First-principles data

r2SCAN run on orthorhombic Mn1 Rh3 Sc2 (Cmmm) (remark: doubtful: it includes the strain energy of another functional's geometry) finished: E_form = -0.90 eV atom⁻¹
rev-vdW-DF2 run on rhombohedral H1 S2 Ta1 (R3m), 2D sheet, 1 ML finished: E_form = -0.94 eV atom⁻¹